CsCaPO4 (R3); r2SCAN+rVV10; magnetic moment: 0.00 μ_B/atom
NbO2F (Amm2); r2SCAN+D4; magnetic moment: 0.00 μ_B/atom